DFT results

DFT (r2SCAN) run on LiMo3AsS5 [#8] finished: ΔHf = -0.92 eV/atom
DFT (r2SCAN) run on Zr3TiCdAl2 [#47] finished: ρ_calc = 5.96 g/cm3, energy of cohesion = 4.63 eV/atom, N(EF) = 0.58 per eV per atom